DFT results

According to r2SCAN, V_Si near the interface of a pseudomorphic Si0.75Ge0.25 epilayer on Si(001) (interface 1, 2.1 Å into Si0.75Ge0.25, 4×Si coordination) (remark: one site in one model; a nearby site is lower; a lower state of another sort isn't counted; the same calculation in HSE06 missed its lab check) has a 0/-1 CTL relative to the Si0.75Ge0.25 VBM of 0.33 eV.
According to HISS, a Si dangling bond (backed by three O) near the interface of nitrided SiO2 on Si0.75Ge0.25(110) strained to Si (in the amorphous SiO2, 6.1 Å away from interface 1) (remark: one site in one model; the same calculation in HSE06 missed its lab check) has a +1/0 CTL relative to the Si0.75Ge0.25 VBM of 0.30 eV.
At the HSE06 level, a Si vacancy near the interface of HfO2/SiO2 on Si0.75Ge0.25(001) strained to Si (7.3 Å into the Si0.75Ge0.25 from interface 1, the upper (001) face of Si0.75Ge0.25 against SiO2, at a site bonded to 2 Ge + 2 Si) (remark: one site in one model; one charge is only metastable; a nearby site is lower; a lower state of another sort isn't counted; not converged with the cell's size; this method missed its lab check) shows a +1/0 CTL relative to the Si0.75Ge0.25 VBM of -0.01 eV, a thermodynamic transition level (+1/0), energy below the conduction band edge of Si0.75Ge0.25 of 0.93 eV, a (+1/0) charge transition level above the VBM of amorphous SiO2 of 4.23 eV, a trap level (+1/0) below EC of a-SiO2 of 3.24 eV, a (+1/0) charge transition level above the VBM of amorphous HfO2 of 3.47 eV and a trap level (+1/0) below EC of a-HfO2 of 2.08 eV.